At the N12 level, the Ca-Zn-In compound Ca₄Zn₃In (#69) shows a computed band gap of 0.00 eV.
According to hybrid DFT (HSE06), a neutral Y vacancy in YRhPt (Imma) (36-atom cell, from the pure elements) (remark: doubtful: it includes the strain energy of another functional's geometry) has a defect formation enthalpy ΔH_f of 2.10 eV.
According to DFT (r2SCAN), ordered Hf₀.₅Zr₀.₅Ta₀.₅Nb₀.₅Sn (#5) has a transverse sound velocity v_t of the polycrystalline aggregate of 2.117 km s⁻¹ and a Debye temperature (elastic) of 256.7 K.
According to DFT (r2SCAN), As substituting for P in RbAlPH (P63mc) (1 in 18) has a computed largest gap near E_F of 2.494 eV and a computed HOMO-LUMO gap of 2.494 eV.